DFT results

Calculations on monoclinic CsF₄Hg (C2/c, No. 15) with HSE06 yield a sizes of the largest moments within atomic spheres (Hg) of 0.35 μB and a sizes of the largest moments within atomic spheres (F) of 0.17 μB.
Calculations on cubic quadruple perovskite CdMn₇O₁₂ with r²SCAN+U yield a magnetisation of 1.56 T and a spin polarisation at Fermi level of 100 %.
With r²SCAN, we obtain for Ag4GaAl7 (P-3m1) a permittivity at 633 nm (ε1) of -30 and a permittivity at 633 nm (ε2) of 25.
Calculations on monoclinic C₁₄H₁₄BrNO₂ (Cc, No. 9) with r²SCAN+rVV10 yield a volume of 10 Å³ per atom.